First-principles data

crystal	symmetry	case	functional	remark	result
zircon-type ZrSiO<sub>4</sub>	-	Co<sub>i</sub>, atoms exchanged with reservoirs of the pure elements	hybrid DFT (HSE06)	a lower state may be missing; a hybrid suits this metal reservoir poorly; not checked against measurements	defect formation energy at the valence band maximum (q = -1) 10.17 eV; defect formation energy at the valence band maximum (q = -2) 16.27 eV; defect formation energy at the valence band maximum (q = -3) 22.72 eV
fluorite calcium fluoride	-	Bi<sub>Ca</sub>, best-case growth conditions for incorporation, μ_Bi = 0 eV and μ_Ca = -5.75 eV with the elemental standard states as zero	r²SCAN with HSE06 band edges	an unsure finite-size correction; not checked against measurements	defect formation energy at the valence band maximum (q = +3) -6.48 eV; defect formation energy at the valence band maximum (q = +2) -5.92 eV; defect formation energy at the valence band maximum (q = -3) 25.05 eV
HZO (HfZrO<sub>4</sub>)	P2<sub>1</sub>, No. 4	Pt<sub>i</sub>, ordered alloy, at the chemical-potential limit that minimizes the defect formation energy, μ_Pt = 0 eV referenced to the element	r²SCAN with HSE06 band edges	a lower state may be missing; an unsure finite-size correction; not checked against measurements	defect formation energy at the valence band maximum (q = +4) -2.66 eV
MgZnSe<sub>2</sub>	P-4m2, No. 115	Te<sub>Se</sub>, ordered alloy, under the most favorable growth conditions for the defect, Δμ_Te = 0 eV and Δμ_Se = -0.59 eV relative to the elemental phases	r²SCAN+rVV10 with HSE06 band edges	not converged with the cell's size; not checked against measurements	defect formation energy at the valence band maximum (q = +1) 0.09 eV
PZT 50/50 (Pb<sub>2</sub>ZrTiO<sub>6</sub>)	R3m, No. 160	Co<sub>Zr</sub>, best-case growth conditions for incorporation, μ_Co = -1.77 eV and μ_Zr = -9.04 eV with the elemental standard states as zero	r²SCAN with HSE06 band edges	not checked against measurements	defect formation energy at the valence band maximum (q = +4) -0.41 eV; defect formation energy at the valence band maximum (q = +2) 0.24 eV; defect formation energy at the valence band maximum (q = +1) 0.52 eV; defect formation energy at the valence band maximum (q = 0) 1.06 eV; defect formation energy at the valence band maximum (q = -1) 2.01 eV; defect formation energy at the valence band maximum (q = -2) 3.75 eV
tetragonal lead titanate	-	Se<sub>O</sub>, Wyckoff position 1b, coordinated by 1 Ti at an average distance of 1.76 Å, chemical potentials referenced to the elemental phases (Δμ<sub>i</sub> = 0)	hybrid DFT (HSE06)	an unsure finite-size correction; not checked against measurements	defect formation energy at the valence band maximum (q = +6) 0.11 eV
Bi3SbTe6	R-3m	O on Te's site, an ordered alloy, on the 6c site with 3 Bi neighbours at a mean 3.07 Å, in the growth that favours it most, with chemical potentials relative to the elements of -2.2 eV for O and 0 eV for Te	r²SCAN+rVV10 with HSE06 band edges	a lower state may be missing; not checked against measurements	defect formation energy at the valence band maximum (q = 0) 1.58 eV; formation energy (E<sub>F</sub> = E<sub>g</sub>/2) 1.58 eV
monoclinic arsenic triselenide	P2<sub>1</sub>/c, No. 14	Cr<sub>i</sub>, dopant-favourable growth limit, μ_Cr − μ_Cr(elemental) = -1.8 eV	r²SCAN+rVV10 with HSE06 band edges	a lower state may be missing; the defect may not keep this charge in a larger cell; an unsure finite-size correction; not checked against measurements	defect formation energy at the valence band maximum (q = +4) 0.73 eV